Computed values

| crystal | space group | system | functional | γ_surf [J/m²] |
|---|---|---|---|---|
| orthorhombic RhScSi₃ | Cmmm | (100) facet, thickness t = 7.8 Å | r2SCAN | 1.50 |
| trigonal Al₄P₂AsSb | P3m1 | (11-20) facet, thickness t = 6.0 Å | PBEsol | 0.72 |